DFT results

According to DD-PBE0 on HSE06 geometries, Ti on Zr's site in monoclinic ZrO2 (space group P21/c) (charge +2, spin 1, about C1 symmetry, nucleus: Zr with 7 O at 2.02 to 2.33 Å, 2.33 Å from the atom with the most spin) (remark: hardly checked against measurements for such a metal; a lower, rearranged state exists; the isotropic part lacks core polarization) has an axial ⁹¹Zr hyperfine coupling b (A∥ = a + 2b) of -0.18 MHz.
According to DD-PBE0 on HSE06 geometries, interstitial N in HfZrO4 (space group Pc) (polar orthorhombic phase, Hf and Zr in alternate (001) planes, charge -2, spin 1/2, about C1 symmetry, nucleus: Zr with 1 N at 2.11 Å and 7 O at 2.14 to 2.61 Å, 2.11 Å from the atom with the most spin) (remark: this charge is never the stable one; the isotropic part lacks core polarization) has an axial ⁹¹Zr hyperfine coupling b (A∥ = a + 2b) of -1.31 MHz.